formula, symmetry, observed, theory, vibrational frequency with the highest IR intensity [cm-1], intensity of the strongest infrared line [km/mol], summed IR intensity ΣI_IR [km/mol], maximum polar-mode LO frequency ω_LO [cm-1]
Zn2Si2AsP3, #5, -, DFT-r2SCAN, 484, 598, 2401, 505
Gd3ScO6, Cmc21, -, r2SCAN and HSE06, 324, 1540, 8825, 683
P2Te4O13, #14, -, r2SCAN+rVV10 and r2SCAN, 847, 1176, 20718, 1192
Han blue (BaCuSi4O10), -, -, r2SCAN and HSE06, 1000, 2770, 12141, 1294
CdVO3, Pnma, -, r2SCAN+U and HSE06, 570, 891, 3683, 964
inverse spinel NiFe2O4, Imma, -, r2SCAN+U and HSE06, 543, 920, 5519, 707
SD-Li2PO2N, -, -, DFT-r2SCAN, 1046, 760, 4358, 1188
Y2ZnO4, #12, -, DFT-r2SCAN, 340, 781, 4947, 753
LaYTe3, Cmcm, -, r2SCAN+rVV10 and r2SCAN, 131, 503, 1457, 210
YSc2N3, #71, -, DFT-r2SCAN, 226, 4237, 14118, 631
Ba4PdP2, #122, -, r2SCAN+rVV10 and r2SCAN, 140, 1494, 3999, 252
aluminum nitride, #160, "AlN (hexagonal, P63mc): zone-centre LO phonon 890 cm⁻¹ (single crystal, A1, infrared spectroscopy)", DFT-r2SCAN, 669, 1275, 2075, 915
Rb2MgH4, #62, -, DFT-r2SCAN, 544, 1788, 8946, 1380
α-Sr2CrO4, #139, -, r2SCAN+U and HSE06, 230, 2367, 9608, 743
Ag2MgSiSe4, I-42m, -, r2SCAN+rVV10 and r2SCAN, 261, 659, 1920, 437
Zn2CoTa2O8, #15, -, r2SCAN+U and HSE06, 635, 1246, 11840, 847
Ag2CuAlO4, P2/m, -, r2SCAN and HSE06, 493, 1378, 4099, 644
pseudolyonsite (copper(II) orthovanadate), -, -, PBEsol+U, 678, 2684, 11891, 933
GaAl2N3, Cm, -, DFT-r2SCAN, 605, 1695, 6012, 871
Ca2AuAs, #225, -, DFT-r2SCAN, 146, 2276, 2360, 191
SrBi3Fe3TiO12, #146, -, r2SCAN+U and HSE06, 249, 5224, 25487, 766
Sr2ZnTeO6, C2/m, -, DFT-r2SCAN, 642, 842, 6492, 738
hexagonal elpasolite Cs2NaAlF6, -, -, DFT-r2SCAN, 543, 709, 2240, 636
Zn2MnF6, #146, -, r2SCAN+U and HSE06, 345, 569, 2028, 502
Hg2GeSe4, #82, -, r2SCAN+rVV10 and r2SCAN, 255, 446, 1301, 290
SrGaNbO5, C2/c, -, DFT-r2SCAN, 498, 1596, 10705, 801
CrVO4-type thallium(III) phosphate, -, -, DFT-r2SCAN, 910, 1601, 5113, 1139
strontium oxychloride, #186, -, r2SCAN+rVV10 and r2SCAN, 390, 732, 2583, 425
BaSn(OH)6, P21/c, -, DFT-r2SCAN, 3299, 1419, 9210, 3784
AlVO3, #11, -, r2SCAN+U and HSE06, 450, 854, 3626, 911
C10H14CdN4O4, #2, -, r2SCAN+rVV10 and r2SCAN, 3040, 4218, 11007, 3269
BiCrO4F, #12, -, DFT-r2SCAN, 794, 2136, 7250, 1043